Computed values

We ran r2SCAN meta-GGA on tetragonal ZrO<sub>2</sub> (space group P4<sub>2</sub>/nmc) (tetragonal structure, in tension along [001], other stresses relaxed) (remark: past the first instability in r2SCAN) and found that its E<sub>strain</sub> at tensile strain ε = 5% is 20.8 meV atom⁻¹, its E<sub>strain</sub> at tensile strain ε = 7.5% is 42.6 meV atom⁻¹, its E<sub>strain</sub> at tensile strain ε = 10% is 69.0 meV atom⁻¹, its E<sub>strain</sub> at tensile strain ε = 12.5% is 98.3 meV atom⁻¹, its E<sub>strain</sub> at tensile strain ε = 15% is 129.0 meV atom⁻¹ and its E<sub>strain</sub> at tensile strain ε = 17.5% is 160.1 meV atom⁻¹. When Ru on Si's site in WSi2 (space group I4/mmm) is calculated with r2SCAN meta-GGA (remark: not checked against measurements; may not be converged with the cell's size), the Ru impurity formation energy, referenced to bulk Ru and bulk Si is 3.20 eV. We ran r2SCAN meta-GGA on Ag at the Σ19 (116)[1-10] symmetric tilt grain boundary in bcc Mo (most stable site, one solute atom per 0.61 nm²) and found that its closest Ag-Mo separation at the solute atom is 2.73 Å, its Bader charge of the Ag solute is -0.38 e and its Voronoi volume of the Ag solute is 20.4 Å3. We ran r2SCAN meta-GGA on an In atom (bonded to 5 O; to 6 O without the defect; 2.95 Å from the defect) at interstitial H (charge -1; as a hydroxyl; nearest metals In at 2.3 Å, In at 2.4 Å, In at 2.4 Å, In at 2.8 Å and In at 2.9 Å) in non-crystalline In–Ga–Zn oxide with [In]:[Ga]:[Zn] = 3:1:2 (remark: not checked against measurements; a learned potential made the glass; it may ionize in a larger cell; metals trap two of the electrons, and in HSE06 such forms are almost never as stable as charge +1; without the cell's charged background, about 0.2 eV higher per unit of positive charge; with the core hole its sign may differ) and found that its initial-state In 1s binding energy relative to the average for indium in the defect-free film is 0.09 eV and its initial-state indium 1s core-electron binding energy minus that of the same atom without the defect is 0.00 eV. We ran HSE06 hybrid DFT on polar orthorhombic (Pca21) ZrO2 with Y on 6.25% of the cation sites, compensating vacancies on 1.56% of the O sites and uncompensated vacancies on 3.12% of the O sites (stress-free, one quasi-random Zr30Y2O61 cell) (remark: not checked against measurements) and found that its bulk modulus (Voigt–Reuss–Hill average) is 197 GPa and its shear modulus (Voigt–Reuss–Hill average) is 97 GPa. When the gas-phase ion-pair formation e⁻ + MoCp(CO)(NO) → MoCp(NO)⁻ + CO⁺ + e⁻ is calculated with B2GP-PLYP-D3(BJ)//ωB97X-D3(BJ) (remark: not checked against measurements; the double hybrid and the other functionals disagree; spin-contaminated), the thermodynamic energy threshold E<sub>thr</sub> at 0 K is 15.74 eV. We ran r2SCAN meta-GGA on the self-trapped-hole peroxide state (q = +2) in a-In-Ga-Zn-O with In:Ga:Zn = 2:3:1 (mean of sites at the valence band edge, Fermi level at the conduction band edge, with respect to the perfect film) (remark: a learned potential made the glass; not checked against measurements, and a related check on crystals missed) and found that its formation energy in charge state +2 is 3.30 eV. When an In atom (bonded to 5 O; 3.82 Å from the defect) at interstitial H (charge -1; as H on metal; nearest metals Zn at 1.6 Å, Zn at 1.8 Å, In at 2.7 Å, In at 2.7 Å and Zn at 3.2 Å) in amorphous form of InGaZnO<sub>4</sub> is calculated with HSE06 on r²SCAN geometries (remark: such values missed their lab check, which had only other elements; a learned potential made the glass; usually not the lowest form at this charge; includes a lasting rearrangement of the glass), the ¹¹⁵In NMR quadrupolar coupling parameter C_Q is 270 MHz. When the asymmetric Σ17 (1 -5 5)/(-7 -1 1) boundary between fluorite CoSi<sub>2</sub> grains misoriented by 61.9° with carbon in interstitial boundary sites (rank 14 among 107 sites, lowest MLIP energy first, solute density 0.99 nm⁻²) is calculated with r2SCAN meta-GGA (remark: not checked against measurements), the impurity segregation energy measured from its most stable position in bulk CoSi<sub>2</sub> (negative if trapped) is -0.42 eV. We ran transition-state theory on HSE06-D3(BJ)//r²SCAN+rVV10 on the reaction O-Hf(NEtMe)3* + N2H4 → O-Hf(NEtMe)2(NHNH2)* + HNEtMe (co-reactant's ligand exchange; following O-H* + Hf(NEtMe)4 → O-Hf(NEtMe)3* + HNEtMe; the grafted Hf is bonded to one O and one OH of the surface) on α-cristobalite SiO2(101) with 4.9 single silanols per nm² (1.63 nm² cell) (remark: r2SCAN+rVV10 missed its lab check on barriers; a barrierless path may exist; a higher saddle may lie on the way; a lower path may exist) and found that its base-10 logarithm of the per-site rate (s⁻¹, per free site) of barrier crossing from the gas at 1 Torr and 200 °C is -2.8, its base-10 logarithm of the per-site rate (s⁻¹, per free site) of barrier crossing from the gas at 1 Torr and 300 °C is -2.2, its base-10 logarithm of the per-site rate (s⁻¹, per free site) of barrier crossing from the gas at 1 Torr and 400 °C is -1.8, its log10[k(100 °C)/s⁻¹], starting from the adsorbed state is -4.3, its log10[k(200 °C)/s⁻¹], starting from the adsorbed state is -0.7 and its log10[k(300 °C)/s⁻¹], starting from the adsorbed state is 1.6. When a Si atom (bonded to 4 Si at 2.39 to 2.61 Å; 2.4 Å from the defect's centre; 2.3 Å into the Si from the interface) at a Si vacancy with added 2 H (charge 0; 4.3 Å into the Si from the interface) in a stack of Si3N4 on Si(001) is calculated with HSE06 ΔSCF (remark: atoms' shifts narrowly missed their lab check; one small model of the interface; the frozen core made Si's shifts 12% too large in test molecules), the defect-induced shift in the Si 2p binding energy of the same atom is 0.26 eV. We ran ωB97X-D3(BJ) on gaseous SiH3Me⁺ (doublet, cation of: methylsilane) and found that its zero-point vibrational energy (ZPVE) is 1.563 eV, its lowest harmonic vibrational wavenumber is 160 cm⁻¹ and its largest harmonic wavenumber is 3239 cm⁻¹.